DFT results

At the revPBE level, Mg₂AuAg (Fm3̄m) (-1.5% (111) biaxial strain) shows a computed electronic band gap of 0.00 eV.

At the PBE+D3(BJ) level, MoWS₃Se (P3m1) shows an average volume per atom of 17.9 Å3/atom.

At the r2SCAN+D3(BJ) level, ordered MoS₁.₅Te₀.₅ (P3m1) (-4.5% biaxial strain in (0001), no Poisson relaxation) shows a mean NN distance of 2.429 Å, a minimum distance from Mo to its nearest neighbors of 2.367 Å and a longest Mo bond length in the first coordination shell of 2.685 Å.

According to DFT (PBE), ordered CdTe₀.₅Se₀.₅ (P4̄m2) (-4.5% biaxial strain in (001), no Poisson relaxation) (remark: without LO-TO splitting) has a highest-frequency Γ mode without LO–TO splitting of 185 cm⁻¹.

At the DFT (PBEsol) level, Li3Ag2F5 (Immm) (+1.6% biaxial strain in the (001) plane, other dimensions held) shows an average electron effective mass of 0.88 m0.

According to DFT (PBEsol), a sheet of SnGeSb4Te8 (+4% biaxial strain in its plane) has an electron affinity of 4.78 eV.

According to optB88-vdW, C (Fmmm) (+2% uniaxial strain along [100]) has a computed electronic band gap of 0.00 eV. Experimentally, unstrained C (diamond, Fd-3m) has a band gap of 5.5 eV (298 K).

According to GW (G0W0@PBE), α-CsPbBr₃ (under 3 GPa pressure) has a computed lowest direct bandgap of 1.848 eV.